Simulation summary

At the GGA-PBEsol level, ordered Mg₀.₆Hg₀.₄O (R3̄m) shows a softest optical mode frequency at q = 0 (negative if unstable) of -78.66 cm^-1.

At the MACE-MPA-0 (machine-learned potential) level, TiTaMnNi (F4̄3m) (at the lattice parameters of TiTaMnIr) shows a softest optical mode frequency at q = 0 (negative if unstable) of 118.2 cm^-1.

At the HSE level, RhGaS (Pmn2₁) shows a softest optical mode frequency at q = 0 (negative if unstable) of 86.39 cm^-1.

At the PBEsol0+SOC level, monoclinic fergusonite LuNbO₄ ((001)-plane biaxial strain: +1%) shows a softest optical mode frequency at q = 0 (negative if unstable) of 112.8 cm^-1.

At the HSE level, W₂ZnS₄ (Fd3̄m) shows a softest optical mode frequency at q = 0 (negative if unstable) of -413.3 cm^-1.

According to r²SCAN, NaLi₂YP₂ (P3̄m1) (at the lattice parameters of NaLi₂AcP₂) has a softest optical mode frequency at q = 0 (negative if unstable) of 89.03 cm^-1, an average ε_∞ of 8.708 and a directionally averaged long-wavelength refractive index of 2.951.

At the r²SCAN level, V₃Ge₂Sn (Imm2) (remark: doubtful) shows a softest optical mode frequency at q = 0 (negative if unstable) of -28.84 cm^-1.

At the MACE-MPA-0 (machine-learned potential) level, Ni2B (P-62m) shows a softest optical mode frequency at q = 0 (negative if unstable) of 52.76 cm^-1.